Simulation summary

According to DFT-HSE06, Ba4AsBr2Cl3 (Imm2) has an average nearest-neighbor distance around Cl (CN = 4) of 3.253 Å. According to DFT-r2SCAN, Na2LiInBr2Cl4 (P1) has an average nearest-neighbor distance around Cl (CN = 4) of 2.679 Å.